[DFT (r2SCAN)] T2-Ta5B2Si (I4/mcm), neutral Si on the B site (Si_B), 32-atom simulation cell: D(E) averaged from about 0.4 eV below to about 0.4 eV above E_F = 0.278 states/eV per atom
[hybrid DFT (HSE06)] NaAuO2 (sodium aurate) (Cmcm), (100)-oriented surface, film thickness 9.0 Å: ionization energy = 5.59 eV
[DFT (LDA)] Mg2AgGeTe4 (I-42m), neutral Ge vacancy (V_Ge), 32-atom supercell, referenced to the pure elements (remark: doubtful: it includes the strain energy of another functional's geometry): formation energy = 0.83 eV
[BLYP] LaAuO3 (P2_1/m): calculated maximum bandgap in the neighbourhood of the Fermi energy = 1.738 eV, calculated energy gap between occupied and unoccupied states = 1.738 eV
[hybrid DFT (HSE06)] IrSn2, slab cut parallel to the (311) plane, thickness ~8 Å, Pb replacing the outermost Sn atoms: calculated band-gap energy = 0.00 eV
[DFT (r2SCAN)] AgAuCl4 (silver tetrachloroaurate), neutral Cl vacancy (V_Cl) (1-fold site) in a sheet, 36-atom supercell, referenced to the pure elements (remark: doubtful: a label or description may not fit the structure that was computed): formation energy = 1.62 eV
[hybrid DFT (HSE06)] Ti3RuZn2 (P4/mmm), (101)-oriented surface, film thickness 8.8 Å: work function = 3.76 eV
[hybrid DFT (HSE06)] Rh7Co (Fm-3m), neutral Co on the Rh site (Co_Rh) (next to 2 Co and 10 Rh), 32-atom simulation cell (remark: not the ground state): D(E) averaged from about 0.4 eV below to about 0.4 eV above E_F = 0.713 states/eV per atom, spin polarization P close to the Fermi level = -2.57 %, largest atomic spin magnetic moment = 2.537 μB
[HSE06+D3(BJ)] Zr2S3Te (C2/m), Sb substituting for S (site 2 of 3), 1 in 18 (remark: doubtful: it includes the strain energy of another functional's geometry): substitution energy E_sub = 3.11 eV
[DFT-PBEsol] Li2Nb2Se3S (P3m1), (11-20)-oriented surface, film thickness 6.9 Å: electron affinity χ = 4.01 eV
[PET-OMat-S (machine-learned potential)] Tl2ZrF6 (P-3m1), Cd incorporated on the Tl sublattice (Cd_Tl), substituted fraction x = 1/6: substitution energy E_sub = 1.70 eV
[r2SCAN+rVV10] WTiO4 (P2_1) (remark: doubtful: the gap is so narrow that the bands may be crossed or inverted): calculated band-gap energy = 0.07 eV
[AM05] Ba4GeP (P4/mmm), C incorporated on the P sublattice (C_P), substituted fraction x = 1/4 (remark: doubtful: it includes the strain energy of another functional's geometry): substitution energy E_sub = 4.74 eV
[DFT-PBEsol] Rb2K2RhO4 (C2/m): largest atomic spin magnetic moment = 1.367 μB
[DFT-PBEsol] ScCu4Ga3O8 (P2/m), Cd substituting for Ga (site 3 of 3), 1 in 6: calculated maximum bandgap in the neighbourhood of the Fermi energy = 1.131 eV, calculated energy gap between occupied and unoccupied states = 0.000 eV
[r2SCAN+rVV10+SOC] Pd7Au5 (C2/m): D(E) averaged from about 0.4 eV below to about 0.4 eV above E_F = 1.130 states/eV per atom
[r2SCAN+rVV10] AlB2-type VB2 (P6/mmm): D(E) averaged from about 0.4 eV below to about 0.4 eV above E_F = 0.369 states/eV per atom
[DFT (r2SCAN)] FePt3Cu4 (P-1): cell volume per atom = 13.3 A^3/atom
[r2SCAN+SOC] Hf2RuRh (Fm-3m), neutral Ru vacancy (V_Ru), 32-atom simulation cell: D(E) averaged from about 0.4 eV below to about 0.4 eV above E_F = 0.679 states/eV per atom
[optPBE-vdW] AgCu3Al2 (P3m1), (11-20)-oriented surface, film thickness 8.2 Å (remark: doubtful: it includes the strain energy of another functional's geometry): γ_surf = 1.09 J m-2
[vdW-DF3-opt1] Sc2Ir2O7 (Fd-3m), neutral O self-interstitial (O_i), 44-atom simulation cell: D(E) averaged from about 0.4 eV below to about 0.4 eV above E_F = 0.380 states/eV per atom
[DFT (r2SCAN)] In7P6Sb (R3m): unit cell dimension a = 4.238 Å, c lattice constant = 72.92 Å
[DFT-PBEsol] Y4Ga2N, slab cut parallel to the (001) plane, around 15 Å in thickness, indices relative to the ordered structure's axes, outermost Y exchanged for Sc: mean nearest-neighbor separation = 2.480 Å, vertical height h between the lowest and highest atoms = 11.73 Å, nearest-neighbor distance between a substituted site and the rest of the film = 2.096 Å
[rVV10] In2Te5 (diindium pentatelluride) (C2/m), 2D form, 3L: calculated minimum direct band gap = 0.959 eV